Simulation summary

HSE06 gives H_{i}^{0} in Be2RbF5 (C2) (32-atom cell, from the pure elements) a defect formation energy of 2.52 eV. PET-OMat-S (machine-learned potential) predicts that v_{Gd}^{0} (site 1 of 4) in Gd4Ba3O9 (R3) (32-atom cell, from the pure elements) has a defect formation energy of 10.65 eV. r2SCAN gives Ge substituting for Al (site 4 of 4) in InAl2P3 (P3m1) (1 in 16) a lattice constant a of 3.970 Å, a lattice constant c of 19.57 Å, a mean distance from the doped site to its 4 nearest neighbours of 2.439 Å and a change in volume per atom of 0.224 %. r2SCAN+rVV10 gives Zr substituting for Ta in K4Ta3NbO12 (Im-3m) (1 in 6) (remark: doubtful) a net spin moment of the cell of 0.332 μB and a largest spin moment on one atom of 0.034 μB. r2SCAN predicts that PdLi2Sb (F-43m) has a lattice constant a of 6.343 Å. HSE06 gives CaPo (Fm-3m) (remark: doubtful: the differences between the cells may be largely numerical noise or rounding) an elastic constant C11 of 76.95 GPa and an elastic constant C12 of 11.43 GPa. optB88-vdW gives the (010) surface plane of Al2AsSb (Pmc21) (7.2 Å film) a surface energy of 0.66 J/m2. PBEsol predicts that Mn_{Cu} in AlCuPt2 (P4/mmm) (12.5% Mn) has a density of states within about 0.4 eV of the Fermi level of 0.249 states/eV per atom, a spin polarisation near the Fermi level of -10.63 %, a net spin moment of the cell of 4.011 μB and a largest spin moment on one atom of 3.589 μB. LDA predicts that v_{Cl}^{0} in Cs2TeCl4I2 (I4/mmm) (36-atom cell, from the pure elements) (remark: doubtful: it includes the strain energy of another functional's geometry) has a defect formation energy of 2.26 eV. LDA predicts that the (10-11) surface plane of In2Ni2Mg3 (R-3m) (11.5 Å film) (remark: doubtful: the cells may differ in a second way, such as a distortion that only some of them made, so their differences needn't come from the stated change) has a work function of 3.60 eV. TPSSh predicts that Zn2Cd3S3Te2 (Cm) has a calculated widest gap near the Fermi level of 0.718 eV and a calculated gap between filled and empty levels of 0.718 eV. r2SCAN+D3(BJ) gives Ir_{Te} in hexagonal gallium telluride (1 in 16) a lattice constant a of 4.059 Å, a lattice constant c of 16.29 Å, a mean distance from the doped site to its 3 nearest neighbours of 2.379 Å and a change in volume per atom of -4.669 %.